Compound; Case; Theory; Pt–P distance (center to ligand) [Å]; Smallest phosphorus–platinum–phosphorus angle [degrees]; Largest P–Pt–P bond angle [degrees]
gaseous Pt(PF3)3⁻; doublet, anion of: tris(trifluorophosphine)platinum; ωB97X-D3(BJ); 2.166; 119; 120